{"compound": "GeGa2Te4", "system": "sheet", "method": "DFT-PBE", "density of states within about 0.2 eV of the Fermi level [states/eV per atom]": 0.224}